When the gas-phase dissociative electron attachment e⁻ + Rh(dmae) → Rh⁻ + dmae (dmae: 2-dimethylaminoethoxo) is calculated with r2SCAN-D4//ωB97X-D3(BJ) (remark: not checked against measurements; a ground state's spin is unsure; an atom's spin-orbit lowering may be too small), the reaction threshold energy from thermochemistry at 0 K is 2.06 eV.
We ran B2GP-PLYP-D3(BJ)//ωB97X-D3(BJ) on the gas-phase dissociative electron attachment e⁻ + IrCp(CO)(CNMe) → IrCp(CO)⁻ + CNMe (CNMe: methyl isocyanide) (remark: not checked against measurements) and found that its reaction threshold energy from thermochemistry at 0 K is 1.48 eV.